Simulation summary

Within r²SCAN, NiGe$_{2}$ (Cmce, no. 64) (+2% (001) biaxial strain) is found to have a density of states within about 0.4 eV of the Fermi energy of 0.368 states/eV per atom and a mean biaxial stress (tension positive) of 4.591 GPa.

Au$_{2}$CuSn (P3m1, no. 156) (at 8 gigapascals) was studied in PBEsol, where its density of states within about 0.4 eV of the Fermi energy equals 0.346 states/eV per atom.

Within LDA, B$_{2}$NP (P3m1, no. 156) (at 2 gigapascals) is found to have a density of states within about 0.4 eV of the Fermi energy of 0.224 states/eV per atom.

Within PBE, GeBiSbTe₄ (C2/m) (ε_biax = +1% in the (001) plane) (remark: doubtful: the average over energy may be far from the value at the Fermi level itself, and can even change the other way) is found to have a density of states within about 0.4 eV of the Fermi energy of 0.436 states/eV per atom.

NbW$_{2}$TiSe$_{8}$ (Pmm2, no. 25) was studied in r²SCAN+rVV10, where its density of states within about 0.4 eV of the Fermi energy equals 0.460 states/eV per atom.

Within LDA, TiMoS$_{3}$Se (P3m1, no. 156) is found to have a density of states within about 0.4 eV of the Fermi energy of 0.302 states/eV per atom.

Hf$_{3}$Nb$_{3}$Al$_{6}$C$_{10}$ (P$\bar{3}$m1, no. 164) was studied in AM05, where its density of states within about 0.4 eV of the Fermi energy equals 0.197 states/eV per atom.

Within PBEsol, Mg4Cu3O7 (R-3m) is found to have a density of states within about 0.4 eV of the Fermi energy of 0.417 states/eV per atom.

B-phase VO$_{2}$ (uniaxial [100] strain of -3%) was studied in r²SCAN, where its density of states within about 0.4 eV of the Fermi energy equals 0.351 states/eV per atom, its spin polarisation in the vicinity of the Fermi level equals 99.86 % and its largest atomic spin magnetic moment equals 1.203 Bohr magnetons.

CoMo$_{3}$ (R$\bar{3}$m, no. 166) was studied in r²SCAN (remark: not the ground state), where its density of states within about 0.4 eV of the Fermi energy equals 0.919 states/eV per atom and its largest atomic spin magnetic moment equals 1.865 Bohr magnetons.

BaScIr$_{6}$Si$_{4}$ (P6/mmm, no. 191) (at 3 gigapascals) was studied in LDA (remark: doubtful), where its density of states within about 0.4 eV of the Fermi energy equals 0.333 states/eV per atom.

Within PBE+D3, CuMgSe$_{2}$ (P$\bar{6}$m2, no. 187) is found to have a density of states within about 0.4 eV of the Fermi energy of 0.453 states/eV per atom.